Simulation summary

r2SCAN+rVV10 predicts that the β-YF3-type yttrium fluoride (010)–chromium(110) interface (remark: this method failed a lab check: a work of adhesion's change between two substrates) has a work of separation W_sep of 0.68 J m⁻², a work of adhesion (lesser of the work of separation and twice the metal surface energy) of 0.68 J m⁻² and a Young's contact angle of 141 deg.